Simulation summary

| Formula | Symmetry | System | Theory | Result |
|---|---|---|---|---|
| CuGe$_{2}$Mn$_{2}$ | Pmma | - | r2SCAN meta-GGA | DOS within ~0.4 eV of E$_{F}$ 0.443 states/eV per atom; electron spin polarization in an energy window around E$_{F}$ -9.41 %; largest atomic spin magnetic moment 3.086 μ_B |
| Ta7MoSi4 | Immm | close pair | r2SCAN+SOC | DOS within ~0.4 eV of E$_{F}$ 0.545 states/eV per atom; pair interaction energy E$_{int}$ (negative values indicate attraction) 0.110 eV |
| Ta3Nb4CN6 | I4mm | Sb substituting for Nb (site 3 of 4), 25% Sb | r2SCAN meta-GGA | DOS within ~0.4 eV of E$_{F}$ 0.428 states/eV per atom |
| AlAs$_{2}$B$_{3}$P$_{2}$ | P3m1 | neutral vacant As site (3-fold site), supercell size: 32 atoms | r2SCAN meta-GGA | DOS within ~0.4 eV of E$_{F}$ 0.064 states/eV per atom |